Calculations on CsAuZnSe2 (Cmme) with HSE12 yield a calculated band gap of 3.1 eV. With DFT-HSE06, we obtain for Rh4TiAl5 intermetallic (P4/mmm, no. 123) (same cell size and shape as Rh4CuAl5) a calculated band gap of 0.0 eV. With DFT-HSE06, we obtain for Na2CuAs (Cmcm) a calculated band gap of 1.3 eV. With DFT-HSE06, we obtain for ScAl5N6 (scandium aluminum nitride) (P3m1, no. 156) ((0001) in-plane biaxial strain of -1.5%) a calculated band gap of 4.2 eV. Calculations on Sc3Y2GaN6 (scandium yttrium gallium nitride) (P-6m2, no. 187) with HISS yield a calculated band gap of 2.8 eV. With TASK, we obtain for Ag2GaAlO4 (silver gallium aluminum oxide) (P-3m1, no. 164) a calculated band gap of 2.0 eV. Calculations on vacancy-ordered double perovskite cesium hafnium bromide with MS-PBEl yield a calculated band gap of 3.7 eV. With DFT-PBEsol, we obtain for SnSi2 (tin silicide) (I-4m2, no. 119) a calculated band gap of 0.2 eV.